First-principles data

HSE06 gives AgCuTiCl6 [R3] a total magnetic moment per atom of 0.00 μB/atom.
r²SCAN predicts that Pm2Bi4O9 [C2/m] (remark: 4f moments left out) has a total magnetic moment per atom of 0.00 μB/atom.
r2SCAN+U+rVV10 predicts that TiVBr4 [P2/m] (remark: the magnetic order is undecided) has a total magnetic moment per atom of 0.17 μB/atom.
r²SCAN gives LaIrIn5 [P4/mmm] a total magnetic moment per atom of 0.00 μB/atom.
r²SCAN predicts that Ca5IrCd4 [P-1] has a total magnetic moment per atom of 0.00 μB/atom.
PBE gives Eu3W2N7 [I4/mmm] a total magnetic moment per atom of 1.50 μB/atom.
r²SCAN predicts that Ca9Si3Sb2 [P-3m1] has a total magnetic moment per atom of 0.00 μB/atom.
r2SCAN+rVV10 gives KAs2BrCl6 [Cmc21] a total magnetic moment per atom of 0.00 μB/atom.